Calculated properties

According to r²SCAN, hydrogen in an interstitial position complexed with substitutional magnesium on the boron site in zincblende BN (in the q = -2 charge state) (remark: such values missed their lab check, which had only other elements) has an initial-state B 1s BE shift vs. pristine bulk (one atom, 1.6 Å from defect center) of -2.24 eV, a B 1s ΔBE (initial state, defective minus perfect crystal, 2-atom average at 2.0 Å from the defect center) of -1.20 eV, an initial-state B 1s BE shift vs. pristine bulk (one atom, 2.7 Å from defect center) of -1.23 eV and a B 1s ΔBE (initial state, defective minus perfect crystal, 3-atom average at 3.2 Å from the defect center) of -1.12 eV.